Calculated properties

According to DFT (r2SCAN), the Ag₃Sn₂Ge₃P₆(211) surface (I4̄3m, #217) (terminated by Ag over 2 Sn, P, 2 P and Ge₂P₄) has a work function of 5.21 eV.
At the r²SCAN+rVV10 with HSE06 band edges level, F on Se's site in Ba2AsSe3Br (Pnma) (site 8d at 0.21 0.0 0.42, in the growth that favours it most) shows a formation energy for E_F in the middle of the band gap of 1.71 eV.
According to DFT (r2SCAN), the Ir₃Si₇(211) surface (Im3̄m, #229) (terminated by 4 Si over 2 Si, from the bulk band edges) has a CBM depth below vacuum of 4.50 eV.
According to r²SCAN+rVV10, Pb/Sn site exchange in Pb₃SnTe₄ (P4/mmm, #123) (charge: 0) has an energy cost of swapping two nearby atoms of -0.02 eV.
According to DFT (r2SCAN), the cubic Laves phase CaNi₂(100) surface (terminated by half a plane of Ca over 2 Ni) has a Δz of surface Ca (positive away from the slab center) of 0.12 angstrom.
At the r²SCAN with HSE06 band edges level, Al on Ge's site in orthorhombic ZnGeN2 (Pna21) (remark: further charges may be stable) shows a number of unpaired electrons in the 0 charge state of 1 and a number of unpaired electrons in the -1 charge state of 0.00.
According to DFT (r2SCAN), the (010) surface of SrV3O9 (C2221) (ending in 2 O over 2 V, from the bulk band edges) has an ionization potential (IP) of 8.49 eV.
According to r²SCAN with HSE06 band edges, an O vacancy in YAB (yttrium aluminium borate) (R32, #155) (18f (0.03, 0.82, 0.19), growth conditions giving the lowest defect formation energy) (remark: further charges may be stable) has a charge-state +2 formation energy (E_F at the VB maximum) of -5.57 eV, a charge-state +1 formation energy (E_F at the VB maximum) of -0.69 eV and a charge-state 0 formation energy (E_F at the VB maximum) of 2.53 eV.
According to r²SCAN with HSE06 band edges, an O vacancy in lanthanum monosilicate (C2/c, #15) (8f (0.02, 0.09, 0.89), growth conditions giving the lowest defect formation energy) (remark: further charges may be stable) has a charge-state +2 formation energy (E_F at the VB maximum) of -6.59 eV, a charge-state +1 formation energy (E_F at the VB maximum) of -2.75 eV, a charge-state 0 formation energy (E_F at the VB maximum) of 2.12 eV, a charge-state -1 formation energy (E_F at the VB maximum) of 7.95 eV and a charge-state -2 formation energy (E_F at the VB maximum) of 14.03 eV.
At the DFT (r2SCAN) level, the calcium magnesium disilicate(110) surface (C2/c, #15) (terminated by O over Ca) shows an E_SS − E_V (filled surface states) of 1.33 eV and a mean tensile surface stress (τ_11 + τ_22)/2 of 2.1 N/m.
According to r²SCAN with HSE06 band edges, Ba vacancy in BaHf(PO4)2 (C2/m) (in the growth that favours it most) has a charge-state +1 formation energy (E_F at the VB maximum) of 3.32 eV, a charge-state -1 formation energy (E_F at the VB maximum) of 4.69 eV and a charge-state -2 formation energy (E_F at the VB maximum) of 6.79 eV.
At the r²SCAN+rVV10 level, the (001) surface of C20H26CoF8N4O10 (P-1) (ending in F (out of CFH) over F (out of FH2), half a plane of H and C2O2, from the bulk band edges) shows a CBM depth below vacuum of 3.35 eV.
According to r²SCAN+rVV10 with HSE06 band edges, a Sm-on-Zn substitution in ordered Mg₀.₅Zn₀.₅Te (I4̄2d, #122) (remark: further charges may be stable) has a non-4f unpaired-electron count for net charge +1 of 0.00 and a non-4f unpaired-electron count for net charge 0 of 1.
At the DFT (r2SCAN) level, the Sr₂Ru₇O₁₈(11̄1) surface (P1̄, #2) (terminated by 2 O (out of SrO₆) over half a plane of Ru, half a plane of Ru, SrO₄ (out of SrO₆) and 3 O) shows a local magnetic moment of the topmost Ru atoms of 0.30 Bohr magnetons.
At the r²SCAN+rVV10 with HSE06 band edges level, a Li-on-Mg substitution in AgMg₂InSe₄ (I4̄2m, #121) (at the chemical potential limit most favorable to the defect) (remark: further charges may be stable) shows a formation energy for E_F in the middle of the band gap of 0.41 eV.
At the r²SCAN with HSE06 band edges level, N on S's site in Y3GaS6 (Cmc21) (site 8b at 0.16 0.23 0.8, in the growth that favours it most) shows a formation energy for E_F in the middle of the band gap of 1.92 eV.